First-principles data

Compound & Space group & Functional & Bulk modulus K [GPa] \\
\hline
Zn4SbSe2Br & No. 121 & r²SCAN & 48 \\
Be4P2S & No. 119 & r²SCAN & 97 \\
iron nickel boride (FeNiB) & No. 62 & r²SCAN & 246 \\
HfTcO4 & P2/c & r²SCAN & 217 \\
LiLaCdTeO6 & No. 146 & r2SCAN+rVV10 & 105 \\
CsRb3MgCr3Cl12 & No. 148 & r2SCAN+rVV10 & 37 \\
copper nickel oxide (CuNi9O10) & No. 2 & r2SCAN+U+rVV10 & 216 \\
Fe3In2GaO9 & P63/mcm & r2SCAN+U & 192 \\
Fe3Co & P4/mmm & r²SCAN & 198 \\
KBa2SrCrTiRu2O12 & No. 11 & r²SCAN & 130 \\
cubic Laves phase HfFe2 & - & r²SCAN & 154 \\
molybdenum technetium phosphide (MoTcP2) & No. 31 & r²SCAN & 213 \\
TiBe & Pm-3m & GGA-PBEsol & 132 \\
zirconium niobium ruthenium boride (Zr3NbRu4B8) & No. 6 & r²SCAN & 251 \\
mercury niobium oxide (HgNb2O6) & No. 60 & r2SCAN+rVV10 & 138 \\
radium neodymium silver telluride (RaNdAgTe3) & No. 63 & r2SCAN+rVV10 & 38 \\